First-principles data

Q: What does rev-vdW-DF2 give for orthorhombic H<sub>5</sub>NCl<sub>2</sub> (Imm2)?
A: The lowest zone-center optical phonon frequency (negative if imaginary) is 91.82 cm-1.